Computed values

crystal	symmetry	system	functional	nuclear quadrupole coupling constant of ¹¹B [MHz]	∫(ρ↑ − ρ↓) dV over the atom's Voronoi cell [electrons]
h-BN	P63/mmc	C on N's site next to a vacancy of N, at the measured lattice, charge +1, spin 1/2, about Cs symmetry, nucleus: B with 2 N at 1.43 to 1.44 Å and 1 C at 1.51 Å, 1.51 Å from the atom with the most spin	r2SCAN on HSE06 geometries	4.21	0.019